Calculated properties

Crystal & System & Theory & Remark & Infrared intensity (per cell, field normal to the surface) [km/mol] \\
\hline
low-cristobalite SiO$_{2}$(101) (single-silanol coverage: 4.9 nm⁻²) & band of the Si-O stretch of OH bonded to Hf and Si (one mode per cell) at the reacting site after the step O-HfBr3* + H → O-HfBr2* + HBr (earlier: HfBr4 binds at O-H and loses Br as HBr), supercell cross-section 1.6 nm² & rev-vdW-DF2 & not checked against measurements; the product may have lower forms; less sure, as it couples to atoms that were held & 38 \\